DFT results

Calculations on InBPAs (Pmm2) with revTPSS (remark: doubtful: it includes the strain energy of another functional's geometry) yield a formation energy of 0.07 eV per atom. With WC, we obtain for CrC (Fm-3m) (-1.6% biaxial strain in the (110) plane) a magnetic moment of 0.61 μB per atom. Calculations on Ni₂Al (Fd-3m) with r2SCAN meta-GGA yield a density of 6.769 g/cm³, a mean distance to the nearest neighbour of 2.456 Å, a lattice constant a of 6.568 Å and a mean distance from the Al site to its 16 nearest neighbours of 2.753 Å. With HSE06 hybrid DFT, we obtain for RuPt₂Cd (P4/mmm) a density of states within about 0.2 eV of the Fermi level of 0.497 states/eV per atom and a mean Fermi velocity of 5.782 10⁵ m/s. With HSE06 hybrid DFT, we obtain for CdGaAsS (R3m) (+2% biaxial strain in the (0001) plane, other dimensions held) a computed smallest direct gap of 1.190 eV. With MACE-MPA-0 (machine-learned potential), we obtain for CoRu3Sn8 (P422) a lowest optical phonon at the zone centre (negative if imaginary) of 66.59 cm⁻¹. Calculations on In₂CoSn (P6₃/mmc) with mTASK yield a density of states within about 0.2 eV of the Fermi level of 0.386 states/eV per atom, a spin polarisation near the Fermi level of -10.32 % and a largest spin moment on one atom of 1.542 μB. Calculations on CuNCO (P21/m) with mBJ (remark: doubtful) yield an electron effective mass of 1.69 electron masses. Calculations on Ca₂Cu₂In (Immm) with r2SCAN meta-GGA yield a volume of 22.3 Å³ per atom. Calculations on Bi₂Sb₂S₃Se₃ (R3m) with PET-OMAD-S+D3(BJ) (machine-learned potential) yield a lowest optical phonon at the zone centre (negative if imaginary) of 25.40 cm⁻¹. With vdW-DF-cx, we obtain for Ti₄RuPtSi₄ (C2/m) a formation energy of -0.79 eV per atom. With HSE06 hybrid DFT, we obtain for Z-phase TaCrN (P4/nmm) (+0.75% biaxial strain in the (001) plane) a lowest optical phonon at the zone centre (negative if imaginary) of 111.8 cm⁻¹. Calculations on CdSnGe₂O₆ (R3) with r2SCAN+rVV10 yield a formation energy of -1.61 eV per atom. Calculations on ScGaAl₃As₅ (Imm2) with SevenNet-0 (machine-learned potential) yield a shear modulus (Hill average) of 21.51 GPa, a Young's modulus (Hill average) of 58.10 GPa, a Poisson's ratio (Hill average) of 0.351, a longitudinal speed of sound in a polycrystal of 4.919 km/s, a transverse speed of sound in a polycrystal of 2.358 km/s and an elastic Debye temperature of 271.9 K. Calculations on Hf₂N₂AtBr (C2/c) with LAK (remark: doubtful: it includes the strain energy of another functional's geometry) yield a formation energy of -1.84 eV per atom. With r2SCAN+rVV10, we obtain for chalcostibite copper antimony disulphide (-0.5% [001] uniaxial strain) an energy relative to the unstrained cell of 0.098 meV/atom and a uniaxial stress, positive in tension of -0.312 GPa.